Compound  Space group  System  Theory  Result  measured
TbAgMn6O8  R3  -  PBE+U  unit cell dimension a 9.117 Å; cell parameter along the c axis 8.631 Å  -
LiCo2Tl  P63/mmc  -  PBEsol  unit cell dimension a 4.206 Å; cell parameter along the c axis 7.466 Å; density 9.557 g/cm3; average nearest-neighbour interatomic distance 2.445 Å  -
ordered In<sub>0.2</sub>Ga<sub>0.6</sub>Al<sub>0.2</sub>P  R3m, #160  (0001) biaxial strain, ε = +1.5%  r2SCAN  unit cell dimension a 3.978 Å; cell parameter along the c axis 47.86 Å; density 3.842 g/cm3; average nearest-neighbour interatomic distance 2.382 Å; minimum distance from P to its nearest neighbors 2.355 Å; longest P–X distance (X = first-shell neighbor) 2.550 Å  -
Ti<sub>2</sub>LaKO<sub>6</sub>  I-42m, #121  (001) biaxial strain, ε = +1.6%  PBE  unit cell dimension a 5.620 Å; cell parameter along the c axis 7.846 Å; density 4.954 g/cm3; average nearest-neighbour interatomic distance 2.110 Å; minimum distance from O to its nearest neighbors 1.962 Å; longest O–X distance (X = first-shell neighbor) 2.007 Å  -
AlMo<sub>2</sub>Zr<sub>3</sub>N<sub>6</sub>  P3m1, #156  -1.5% strain applied along the [0001] axis  PBEsol  unit cell dimension a 2.978 Å; cell parameter along the c axis 16.62 Å; density 7.503 g/cm3; average nearest-neighbour interatomic distance 2.175 Å; minimum distance from N to its nearest neighbors 2.035 Å; longest N–X distance (X = first-shell neighbor) 2.283 Å  -
IrRu  P4/mmm, #123  (001) biaxial strain, ε = +1.5%  PBEsol  unit cell dimension a 2.724 Å; cell parameter along the c axis 3.758 Å; density 17.46 g/cm3; average nearest-neighbour interatomic distance 2.691 Å; minimum distance from Ru to its nearest neighbors 2.691 Å; longest Ru–X distance (X = first-shell neighbor) 2.724 Å  -
NaTl-type LiCd  Fd-3m  -  PBEsol  unit cell dimension a 6.598 Å; density 5.520 g/cm3; average nearest-neighbour interatomic distance 2.857 Å  a = 6.701 Å (NaTl type (B32))
VMnCu<sub>3</sub>Sb<sub>4</sub>  P6<sub>3</sub>/mmc, #194  -  PBE  unit cell dimension a 8.460 Å; cell parameter along the c axis 5.314 Å  -